## Li5PuSe4 (space group #71)
r2SCAN shifted to the HSE06 gap results
RI (long-wavelength limit): 2.10
electronic contribution to the dielectric constant: 4.40
real part of the complex refractive index at 589 nm: 2.17
birefringence Δn at long wavelengths: 0.109
Δn at 589 nm: 0.134
reciprocal dispersive power: 19

## LaMg4 (space group #87)
r2SCAN meta-GGA results
ΔEf: -0.07 eV/atom

## PtV2Se7 (space group #12)
r2SCAN+rVV10 results
shortest V–Se distance: 2.39 angstrom
shortest Pt–Se distance: 2.48 angstrom
nearest-neighbour Se–Se distance: 2.52 angstrom

## BaGeSi (space group Pmmm)
r2SCAN meta-GGA results
cell volume per atom: 28.1 Å³ per atom